Benchmark for PbO2 (Fm-3m)

Bulk modulus. Calculations give 162 GPa with r2SCAN meta-GGA and 169 GPa with r2SCAN+rVV10. In the lab it is 181 GPa (CaF2 type).

Lattice constant a. Calculations give 5.328 Å with DFT (PBEsol), 5.314 Å with r2SCAN+D3(BJ) and 5.33 Å with r2SCAN meta-GGA. Measurements give 5.349 Å (fluorite).